Simulation summary

PBEsol on r²SCAN+rVV10 geometries gives a slab model of the monoclinic ZrO2 (001) surface (P21/c, free-standing, 6 cation layers) (2×1 cell, bare, 2 Sm on Zr sites and 1 O vacancy per 54 Å² cell, dopants in the outermost cation layer) (remark: not checked against measurements) a solution energy (taking up bixbyite Sm2O3 and giving off monoclinic ZrO2) of -0.201 eV per Sm and a change on doping in the vacuum-level step (face near the dopants minus far face) of -1.29 eV. G0W0@ωB97X-D3(BJ)//ωB97X-D3(BJ) gives gaseous GaMe2(OEt) (name: ethoxodimethylgallium) (remark: not checked against measurements) a binding energy of occupied level 14 (counted from the highest, with levels of like energy grouped) of 25.8 eV and a binding energy of occupied level 15 (counted from the highest, with levels of like energy grouped) of 29.9 eV. r²SCAN+rVV10 predicts that the reaction Ga-O + HCl → Ga-Cl + H-O of one molecule with one Ga-O bond in amorphous InGaZnO4 (at one 1.84 Å bond picked as typical, with the attacked Ga bonded to 4 O, and the leaving O to 2 Ga and 1 Zn at angles of 115° and 122° to the bond) (remark: this method missed its lab check on reaction energies; a learned potential made the glass; other bonds change too; the search is unsure in glasses with a metal; the molecule falls apart with no barrier; the attacked bond doesn't fully break; includes a lasting rearrangement of the glass) has a reaction energy (from the free gas and the empty glass, negative if favourable) of 0.99 eV. binary-encounter-Bethe (BEB) theory on G0W0 levels//ωB97X-D3(BJ) predicts that gaseous BMe2(OMe) (name: methoxydimethylborane) (remark: not checked against measurements) has an electron-impact ionization rate coefficient (Maxwellian electrons, kT = 2 eV) of 1.7e-16 m³/s, an electron-impact ionization rate coefficient (Maxwellian electrons, kT = 3 eV) of 1.8e-15 m³/s, an electron-impact ionization rate coefficient (Maxwellian electrons, kT = 5 eV) of 1.4e-14 m³/s and an electron-impact ionization rate coefficient (Maxwellian electrons, kT = 10 eV) of 8.2e-14 m³/s. HSE06-D3(BJ)//r²SCAN+rVV10 predicts that the reaction O-H* + InMe3 → O-InMe2* + CH4 (first ligand exchange) on AlN(10-10) surface with every top-layer Al capped by one OH and every top-layer N capped by one H (lateral cell area of 0.93 nm²) (remark: not checked against measurements) has an adsorption energy before reaction (negative if bound) of -1.04 eV, a reaction energy (from the separated reactants to the separated products) of -1.84 eV, a reaction energy (from the separated reactants to the adsorbed products, before desorption) of -1.98 eV and a desorption energy of the gaseous product of 0.14 eV. HSE06 ΔSCF on r²SCAN+rVV10 geometries predicts that a C atom (in CH4GaO; bonded to 3 H and Ga) of the adsorbed product of the step O-GaMe2* + H2O → O-GaMe(OH)* + CH4 (earlier: GaMe3 binds at O-H and loses Me as CH4) on hydroxylated (010) surface of β-Ga2O3 with OH densities of 5.8 nm⁻² (terminal) and 5.8 nm⁻² (bridging) (adsorption density 0.73 nm⁻²) (remark: its lab check passed, but had no case like this; the product may have lower forms) has a core-level C 1s binding energy (from the vacuum level of the adsorbate-free surface, calibrated to one measured line) of 289.50 eV. ωB97M-V/SMD//B3LYP-D4 predicts that HF2⁻-mediated Si–N bond breaking with NH4⁺ participation in the SiCN model compound Si(CH3)(OH)2-NHSiH3 in water (with 3 extra water molecules treated explicitly, 1 mol L⁻¹ preassembled etchant, via an associative pathway) (remark: this method missed its lab check) has a Gibbs energy of the reactant complex relative to the separated reactants (25 °C) of 31.4 kJ/mol, a Gibbs energy of the first transition state relative to the separated reactants (Si-F forms, 25 °C) of 60.5 kJ/mol, a Gibbs energy of the first intermediate relative to the separated reactants (adduct, 25 °C) of 49.8 kJ/mol, a Gibbs energy of the second transition state relative to the separated reactants (H transfer, 25 °C) of 61.2 kJ/mol, a Gibbs energy of the second intermediate relative to the separated reactants (adduct, 25 °C) of 13.2 kJ/mol and a Gibbs energy of the product complex relative to the separated reactants (25 °C) of -23.7 kJ/mol. optB88-vdW//rev-vdW-DF2 gives C2H4(ads) on Ir(100) (lateral cell area: 1.19 nm²) a mean adsorption energy per adsorbate (negative if bound) (5.9 per nm²) of -1.35 eV and a mean adsorption energy per adsorbate (negative if bound) (6.7 per nm²) of -1.26 eV. r2SCAN predicts that the F-for-O substitution in amorphous In-Zn oxide with 2 In to every 1 Zn (fluorine incorporated as fluoride, binding three indium atoms at 2.19, 2.28 and 2.37 Å, defect charge +1) (remark: a learned potential made the glass) has a highest harmonic wavenumber of the defect's atoms, with the host held of 369 cm-1 and a Bader charge of that F of -0.81 e. PBEsol gives the band of the Mo-O stretch of OH bonded to Hf and Mo (one mode per cell) at the reacting site after the step O-MoF5* + H2O → O-MoF4(OH)* + HF (earlier: MoF6 binds at O-H and loses F as HF) on hydroxylated m-HfO2(-111) surface (OH coverage: 2.3 nm⁻² terminal, 2.3 nm⁻² bridging) (A_cell = 1.3 nm²) (remark: such values missed their lab check in r2SCAN+rVV10; other bonds also changed, which the equation doesn't show; the product may have lower forms) a harmonic wavenumber of 493 cm-1. HSE06 predicts that platinum at the zinc position in ordered Mg0.25Zn0.75Se [P-43m] (chemically ordered alloy) has a distance from the Pt atom to its nearest neighbour, Se (charge +1) of 2.47 Å, a displacement of the Pt atom from the lattice site (charge +1) of 0.01 Å, a distance from the Pt atom to its nearest neighbour, Se (charge 0) of 2.46 Å, a displacement of the Pt atom from the lattice site (charge 0) of 0.27 Å, a distance from the Pt atom to its nearest neighbour, Se (charge -1) of 2.41 Å and a displacement of the Pt atom from the lattice site (charge -1) of 0.76 Å. r²SCAN+rVV10 gives a free-standing (001) film of 6 cation layers cut from polar orthorhombic (Pca21) Hf0.5Zr0.5O2 (polar axis c, Hf and Zr in alternate planes, with 2 NH3 taken up on each face per 26 Å² cell, faces named by its polarization as cut) (remark: not checked against measurements; the film left that phase as it relaxed, and what it became depends on the search; sensitive to the arrangement of H; the k-mesh can miss a band edge) an ionisation energy (polarization's positive face) of 4.35 eV and an ionisation energy (polarization's negative face) of 4.36 eV. r²SCAN on r²SCAN+rVV10 geometries gives the reaction Sn-O + NH3 → Sn-NH2 + H-O of one molecule with one Sn-O bond in a-ZnSnO3 (for a single typical 2.03 Å bond, target Sn 6-fold coordinated by O, leaving O attached to 1 Zn and 2 Sn at 106° and 128° to the bond) (remark: not checked against measurements; a learned potential made the glass; other bonds change too; the search is unsure in glasses with a metal; the energy may include a settling of the glass) an energy of the molecule beside the bond before it reacts (relative to the free gas and the empty glass) of 1.63 eV. PBEsol + Landauer transport gives S at the (20-21)[1-210] symmetric tilt boundary in hexagonal close-packed Ru (dopant on Ru site, 1.39 dopant atoms/nm²) (remark: the same calculation in r2SCAN missed its lab check on pure metals' clean boundaries; may not be converged) a specific resistance added to the clean boundary's of 0.058 fΩ m², a specific resistance of 0.530 fΩ m², a mean electron reflection probability of 44.2 % and a Landauer conductance per area of 0.8343 ×10¹⁵ S/m². r2SCAN predicts that a Zn atom (bonded to 5 O; 3.46 Å from the defect) at an O vacancy with one H 4.1 Å away (charge -1; as H on metal; the missing O was bonded to 2 In and 2 Zn; the metals nearest to the vacant site are Zn at 1.6 Å, In at 1.8 Å, In at 2.5 Å, In at 3.1 Å and Zn at 3.3 Å) in amorphous indium zinc oxide with an atomic In:Zn ratio of 1:1 (remark: not checked against measurements; a learned potential made the glass; metals trap two of the electrons, and in HSE06 such forms are almost never as stable as charge +1; without the cell's charged background, about 0.2 eV higher per unit of positive charge; with the core hole its sign may differ) has an initial-state Zn 1s binding-energy shift (relative to its element's mean in the defect-free film) of -0.38 eV and an initial-state Zn 1s binding-energy shift (relative to the same atom without the defect) of 0.04 eV. rev-vdW-DF2 predicts that an ordered monolayer of the alcohol C4H10O (R-OH → RO* + H*, R = butyl, H* on a surface anion) on clean monoclinic ZrO2(-111) (remark: this kind of calculation missed its lab check; at one density or more, protons moved, so the layer isn't quite the equation's product) has a packing density with the lowest energy per molecule (out of 2.25 and 4.51) of 2.25 molecules/nm². HISS predicts that zinc at the yttrium position in C-type yttrium(III) oxide (6-coordinate Y site, mean Y–O bond length 2.28 Å, spin-only moments 3 μB (charge +2) and 2 μB (charge +1), charge +2 in a higher-lying local minimum) (remark: the same atoms are lower as another defect; such values missed their lab check) has a relaxation energy (charge +2, from the geometry of charge +1) of 1.03 eV, a Huang Rhys factor (charge +2, from the geometry of charge +1) of 28, an effective phonon energy (charge +2, along the +2/+1 configuration coordinate) of 31 meV, a relaxation energy (charge +1, from the geometry of charge +2) of 1.50 eV, a Huang Rhys factor (charge +1, from the geometry of charge +2) of 38 and an effective phonon energy (charge +1, along the +2/+1 configuration coordinate) of 36 meV. HSE06 on r²SCAN geometries predicts that an O atom (bonded to 3 In; to 3 In and 1 Ga without the defect; 2.35 Å from the defect) at an O vacancy (charge +2; the missing O was bonded to 2 In and 1 Ga; nearest metals Ga at 2.0 Å, In at 2.2 Å, In at 2.6 Å, In at 3.0 Å and Ga at 3.4 Å) in amorphous indium gallium oxide with an atomic In:Ga ratio of 2:1 (remark: such values missed their lab check; a learned potential made the glass) has a quadrupole coupling C_Q of ¹⁷O of 2.74 MHz. r2SCAN predicts that an O atom (bonded to 4 Zn; 2.82 Å from the defect) at interstitial H (charge -1; as a hydroxyl; nearest metals Zn at 2.3 Å, Zn at 2.4 Å, Zn at 2.4 Å, In at 2.7 Å and Zn at 2.8 Å) in amorphous indium zinc oxide with an atomic In:Zn ratio of 1:3 (remark: such values missed their lab check; a learned potential made the glass; it may ionize in a larger cell; metals trap two of the electrons, and in HSE06 such forms are almost never as stable as charge +1; includes a lasting rearrangement of the glass) has a quadrupole coupling C_Q of ¹⁷O of 1.13 MHz and a field-gradient asymmetry η of 0.56. HSE06 on r²SCAN geometries gives an O atom (bonded to 3 Ga; 2.15 Å from the defect) at interstitial H (charge -1; as a hydroxyl; nearest metals Ga at 2.4 Å, Ga at 2.5 Å, Zn at 2.8 Å, Ga at 2.9 Å and Ga at 3.0 Å) in amorphous gallium zinc oxide with an atomic Ga:Zn ratio of 5:1 (remark: such values missed their lab check; a learned potential made the glass; metals trap two of the electrons; includes a lasting rearrangement of the glass) a quadrupole coupling C_Q of ¹⁷O of 5.18 MHz. r2SCAN predicts that cobalt aluminide [Pm-3m] (under [111] uniaxial compressive stress) has a transverse strain (perpendicular to the load and to [1-10], at 0.8% compressive strain) of 0.1 %, a transverse strain (perpendicular to the load and to [1-10], at 2% compressive strain) of 0.4 %, a transverse strain (perpendicular to the load and to [1-10], at 4% compressive strain) of 0.7 %, a transverse strain (perpendicular to the load and to [1-10], at 6% compressive strain) of 1.1 %, a transverse strain (perpendicular to the load and to [1-10], at 8% compressive strain) of 1.4 % and a transverse strain (perpendicular to the load and to [1-10], at 10% compressive strain) of 1.8 %. PBE0-D3(BJ)/SMD//B3LYP-D4 gives the aqueous reaction HCl + In(OH)2(NHInF2(H2O))(H2O) → In(OH)2(NH2)(H2O) + InF2Cl(H2O) (undissociated molecules at 1 mol/L in pure water, no explicit solvent) (remark: checked against only a few measurements) a Gibbs energy of reaction at 25 °C of -66.9 kJ/mol. r2SCAN predicts that the metal atom (of those within 4 Å) whose 1s level changes most at an O vacancy (charge +2) in amorphous In-Ga-Zn oxide (In:Ga:Zn = 2:1:1) (remark: such values missed their lab check; a learned potential made the glass; some sites aren't minima in HSE06; most sites include a lasting rearrangement of the glass) has a size of the quadrupole coupling C_Q of ⁶⁷Zn (mean over 12 sites where that is Zn) of 32.9 MHz, a size of the quadrupole coupling C_Q of ⁶⁷Zn (lowest of 12 sites where that is Zn) of 17.5 MHz, a size of the quadrupole coupling C_Q of ⁶⁷Zn (highest of 12 sites where that is Zn) of 60.6 MHz, a scatter (1σ) of the size of the quadrupole coupling C_Q of ⁶⁷Zn (over 12 sites where that is Zn) of 14.0 MHz, a size of the quadrupole coupling C_Q of ⁶⁷Zn (mean over the 3 sites where it's bonded to 3 O) of 53.5 MHz and a size of the quadrupole coupling C_Q of ⁶⁷Zn (mean over the 8 sites where it's bonded to 4 O) of 26.8 MHz. r²SCAN+rVV10//rev-vdW-DF2 predicts that the reaction Cu(hfac)(vtms)* + O* → Cu(vtms)* + CF3C(O)2CHC(CF3)O* on Cu(111) (hfac: hexafluoroacetylacetonate, vtms: vinyltrimethylsilane, SiC5H12) (remark: this method puts whole depositions too far uphill) has a reaction energy (each species adsorbed separately) of -0.03 eV.